Computed values

Calculations on In2S3 [Cc] with DFT (PBEsol) yield an In-site bond length averaged over the 4 nearest neighbours of 2.512 Å. With DFT (PBEsol), we obtain for ScInO3 [C2/m, no. 12] an In-site bond length averaged over the 4 nearest neighbours of 2.111 Å. Calculations on In3PAsSb [Cm, no. 8] with DFT (PBE) yield an In-site bond length averaged over the 4 nearest neighbours of 2.711 Å. With DFT (PBEsol), we obtain for In4PAs3 [Pc] an In-site bond length averaged over the 4 nearest neighbours of 2.615 Å. With DFT (PBE), we obtain for In2Al3BN6 [Cm, no. 8] an In-site bond length averaged over the 4 nearest neighbours of 2.123 Å. With DFT (PBEsol), we obtain for CdIn2SnSb4 [Cm] an In-site bond length averaged over the 4 nearest neighbours of 2.823 Å. With DFT (PBEsol), we obtain for ScInS2Se [P2/m, no. 10] an In-site bond length averaged over the 4 nearest neighbours of 2.531 Å.